DFT-HSE06 gives TiO(SO4) (titanyl sulfate) [Pnma] a clamped-ion dielectric permittivity ε(∞) of 3.32, a frequency of the lowest-lying optic mode at the zone centre of -80 cm^-1 and a highest Γ-point phonon frequency including LO–TO splitting of 1316 cm^-1.